orthorhombic As1 Hf1 Zr1 (Pnma) by r2SCAN meta-GGA → cell volume per atom 19.6 Å^3/atom